When Ge3SiC (C2/m) is calculated with DFT-r2SCAN, the electronic DOS in a window of about ±0.4 eV centered on the Fermi energy is 0.063 states/eV per atom.
When Pd3Te4 (Fd-3m) is calculated with DFT (LDA), the electronic DOS in a window of about ±0.4 eV centered on the Fermi energy is 0.552 states/eV per atom.